Compound & System & Theory & Remark & Result \\
\hline
first intermediate in Si–Ge bond rupture by aqueous HF$_2$⁻ attack on a Si(GeH$_3$)(OH)$_2$–GeH$_3$ cluster representing SiGe & 3 further explicit waters, etchant at 1 mol/L, associative path; at this point: adduct & B3LYP-D4/C-PCM & - & Si-Ge distance (bond to the leaving group) 2.410 Å; Si-F distance (new bond) 1.811 Å; angle between the new bond and the bond to the leaving group 87 degrees \\
intermediate in the aqueous oxidation of the Si-Ge bond of Si(GeH3)F2-GeH3 (a cluster model of SiGe) by H2O2 & 3 further explicit waters, etchant at 1 mol/L, multistep oxidation; at this point: adduct & B3LYP-D4/C-PCM & - & Si-Ge distance (bond to the leaving group) 2.415 Å; Si-O distance (new bond) 1.845 Å; angle between the new bond and the bond to the leaving group 86 degrees \\
TS1 (aqueous Si–Ge cleavage by HF$_2$⁻, Si(GeH$_3$)F$_2$-GeH$_3$ cluster model of SiGe) & 3 further explicit waters, etchant at 1 mol/L, associative path; at this point: Si-F forms & B3LYP-D4/C-PCM & - & Si-Ge distance (bond to the leaving group) 2.389 Å; magnitude of the imaginary frequency 51 cm-1; Si-F distance (forming bond) 2.192 Å; angle between the forming bond and the bond to the leaving group 82 degrees \\
the first transition state in the aqueous cleavage of the Si-Ge bond of SiH2(OH)-Ge(SiH3)3 (a cluster model of SiGe) by water & 3 further explicit waters, in pure water, associative path; at this point: Si-O forms & B3LYP-D4/C-PCM & the vibrations don't confirm a saddle & Si-Ge distance (bond to the leaving group) 2.476 Å; magnitude of the imaginary frequency 16 cm-1; Si-O distance (forming bond) 2.128 Å; angle between the forming bond and the bond to the leaving group 178 degrees \\
first transition state in the aqueous oxidation of the Si-Ge bond of Si(OH)3-GeH3 (a cluster model of SiGe) by peracetic acid & 3 further explicit waters, etchant at 1 mol/L, multistep oxidation; at this point: Si-O forms and H transfer & B3LYP-D4/C-PCM & - & Si-Ge distance (bond to the leaving group) 2.424 Å; magnitude of the imaginary frequency 150 cm-1; Si-O distance (forming bond) 1.907 Å; angle between the forming bond and the bond to the leaving group 81 degrees \\
first transition state in the aqueous cleavage of the Si-Ge bond of Si(GeH3)(OH)2-GeH3 (a cluster model of SiGe) by water (helped by F⁻) & 3 further explicit waters, etchant at 1 mol/L, direct path with no adduct; at this point: Si-O forms, Si-Ge breaks and H transfer & B3LYP-D4/C-PCM & - & Si-Ge distance (bond to the leaving group) 2.976 Å; magnitude of the imaginary frequency 98 cm-1; Si-O distance (forming bond) 1.755 Å; angle between the forming bond and the bond to the leaving group 178 degrees \\
TS1 (aqueous Si–Ge cleavage by HF$_2$⁻, Si(GeH$_3$)$_2$(OH)-GeH$_3$ cluster model of SiGe) & 3 further explicit waters, etchant at 1 mol/L, associative path; at this point: Si-F forms and 2 H transfers & B3LYP-D4/C-PCM & - & Si-Ge distance (bond to the leaving group) 2.445 Å; magnitude of the imaginary frequency 134 cm-1; Si-F distance (forming bond) 2.170 Å; angle between the forming bond and the bond to the leaving group 178 degrees \\
SiH$_2$F-GeH$_3$ cluster model of SiGe at the second transition state of Si–Ge bond hydrolysis by liquid water & 3 further explicit waters, in pure water, associative path; at this point: Si-Ge breaks & B3LYP-D4/C-PCM & - & Si-Ge distance (bond to the leaving group) 3.394 Å; magnitude of the imaginary frequency 57 cm-1 \\
INT2 for Si–Ge bond cleavage in Si(GeH$_3$)F$_2$-GeH$_3$ (SiGe cluster model) by aqueous OH⁻ & 3 further explicit waters, etchant at 1 mol/L, associative path; at this point: with the bond broken and a new group on the center & B3LYP-D4/C-PCM & - & Si-Ge distance (bond to the leaving group) 4.742 Å; Si-O distance (new bond) 1.609 Å; angle between the new bond and the bond to the leaving group 84 degrees \\
transition state in the aqueous cleavage of the Si-Ge bond of SiH2(GeH3)-GeH3 (a cluster model of SiGe) by two HF & 3 further explicit waters, etchant at 1 mol/L, its parts already together, direct path with no adduct; at this point: Si-F forms, Si-Ge breaks and 5 H transfers & B3LYP-D4/C-PCM & - & Si-Ge distance (bond to the leaving group) 3.475 Å; magnitude of the imaginary frequency 249 cm-1; Si-F distance (forming bond) 1.666 Å; angle between the forming bond and the bond to the leaving group 167 degrees \\
the first transition state in the aqueous oxidation of the Si-Ge bond of SiH2(OH)-GeH3 (a cluster model of SiGe) by peracetic acid & 3 further explicit waters, etchant at 1 mol/L, multistep oxidation; at this point: Si-O forms and 2 H transfers & B3LYP-D4/C-PCM & - & Si-Ge distance (bond to the leaving group) 2.416 Å; magnitude of the imaginary frequency 584 cm-1; Si-O distance (forming bond) 1.979 Å; angle between the forming bond and the bond to the leaving group 90 degrees \\
TS1 (aqueous Si–Ge cleavage by OH⁻, SiH$_2$(OH)-Ge(GeH$_3$)$_3$ cluster model of SiGe) & 3 further explicit waters, etchant at 1 mol/L, associative path; at this point: Si-O forms & B3LYP-D4/C-PCM & - & Si-Ge distance (bond to the leaving group) 2.389 Å; magnitude of the imaginary frequency 94 cm-1; Si-O distance (forming bond) 2.678 Å; angle between the forming bond and the bond to the leaving group 84 degrees \\